Within r2SCAN+rVV10, NaAgS (F-43m) is found to have a VB-edge S(p) orbital fraction of 69 % and an Ag d character of the valence band edge of 29 %.